DFT results

| formula | symmetry | case | theory | remark | result |
|---|---|---|---|---|---|
| ruthenium aluminide (RuAl) | Pm-3m | ledge along [001] on the (110)-oriented surface, unreconstructed, one layer high, from the vicinal (210) surface with terraces 6.3 Å wide, lowest-energy edge termination in PBEsol at midway chemical potentials, whose least coordinated atom is Al with 8 neighbours, with 0.5 more Al atoms per period than the crystal and its terraces would have | r2SCAN+rVV10 on rescaled PBEsol geometries | this method missed its lab check; the unreconstructed terrace may be unstable against steps | step-edge formation energy per repeat (Δμ at the centre of the window between the elemental limits) -267 meV; step line energy at the midpoint of the chemical potential range bounded by the pure elements -89.6 meV/Å; formation energy per step period at the chemical potential of elemental ruthenium 83 meV; formation energy per step period at the chemical potential of elemental aluminum -617 meV |
| NiAl | Pm-3m | step along [001] on the (110) surface, unreconstructed, one layer high, from the vicinal (210) surface with terraces 6.1 Å wide, second lowest-energy edge termination in PBEsol at midway chemical potentials, whose least coordinated atom is Ni with 8 neighbours, with 0.5 fewer Al atoms per period than the crystal and its terraces would have | LDA on rescaled PBEsol geometries | the same calculation in r2SCAN+rVV10 missed its lab check | step-edge formation energy per repeat (Δμ at the centre of the window between the elemental limits) 998 meV; step line energy at the midpoint of the chemical potential range bounded by the pure elements 351.6 meV/Å; formation energy per step period at the chemical potential of elemental nickel 643 meV; formation energy per step period at the chemical potential of elemental aluminum 1353 meV |
| iridium (Ir) | Fm-3m | A-type step on the (111) surface, unreconstructed, one layer high, from the vicinal (335) surface with terraces 8.6 Å wide | PBEsol | the same calculation in r2SCAN+rVV10 missed its lab check | step energy per repeat unit along the edge 719 meV; formation energy per unit length of step edge 265.3 meV/Å |
| MoSi2 | - | step along [1-11] on the (110) surface, C11b structure, unreconstructed, one layer high, from the vicinal (2 1 -1) surface with terraces 5.9 Å wide, second lowest-energy edge termination in PBEsol at midway chemical potentials, whose least coordinated atom is Si with 5 neighbours, with 1 more Si atom per period than the crystal and its terraces would have | RPBE on rescaled PBEsol geometries | the same calculation in r2SCAN+rVV10 missed its lab check | step-edge formation energy per repeat (Δμ at the centre of the window between the elemental limits) 765 meV; step line energy at the midpoint of the chemical potential range bounded by the pure elements 167.8 meV/Å; formation energy per step period at the chemical potential of elemental molybdenum 1115 meV; formation energy per step period at the chemical potential of elemental silicon 416 meV |
| ruthenium (Ru) | P63/mmc | ledge along [-12-10] on the (10-10)-oriented surface, unreconstructed, terrace ending in a close pair of planes, one layer high, from the vicinal (40-41) surface with terraces 16.9 Å wide, second lowest-energy edge termination in PBEsol, whose least coordinated atom is Ru with 6 neighbours | LDA on rescaled PBEsol geometries | the same calculation in r2SCAN+rVV10 missed its lab check | step energy per repeat unit along the edge 807 meV; formation energy per unit length of step edge 301.6 meV/Å |
| Cu | Fm-3m | step along [1-12] on the (110) surface, unreconstructed, one layer high, from the vicinal (11 9 -1) surface with terraces 10.3 Å wide | r2SCAN+rVV10 on rescaled PBEsol geometries | this method missed its lab check | step energy per repeat unit along the edge 190 meV; formation energy per unit length of step edge 43.3 meV/Å |
| nickel disilicide (NiSi2) | - | A-type step on the (111) surface, fluorite structure, unreconstructed, terrace ending in a whole Si-Ni-Si layer, one layer high, from the vicinal (223) surface with terraces 15.4 Å wide, lowest-energy edge termination in PBEsol at midway chemical potentials, whose least coordinated atom is Si with 5 neighbours, stoichiometric | LDA on rescaled PBEsol geometries | the same calculation in r2SCAN+rVV10 missed its lab check | step energy per repeat unit along the edge 774 meV; formation energy per unit length of step edge 204.0 meV/Å |
| TiN | Fm-3m | step along [011] on the (100) surface, unreconstructed, one layer high, from the vicinal (7 -1 1) surface with terraces 10.4 Å wide, lowest-energy edge termination in PBEsol at midway chemical potentials, whose least coordinated atom is N with 3 neighbours, with 0.5 more N atoms per period than the crystal and its terraces would have | RPBE on rescaled PBEsol geometries | the same calculation in r2SCAN+rVV10 missed its lab check | step-edge formation energy per repeat (Δμ at the centre of the window between the elemental limits) 844 meV; step line energy at the midpoint of the chemical potential range bounded by the pure elements 279.0 meV/Å; formation energy per step period at the chemical potential of elemental titanium 1612 meV; formation energy per step period at the chemical potential of elemental nitrogen 77 meV |
| molybdenum (Mo) | Im-3m | ledge along [1-11] on the (110)-oriented surface, unreconstructed, one layer high, from the vicinal (6 5 -1) surface with terraces 14.1 Å wide | r2SCAN+rVV10 on rescaled PBEsol geometries | this method missed its lab check | step energy per repeat unit along the edge 486 meV; formation energy per unit length of step edge 178.1 meV/Å |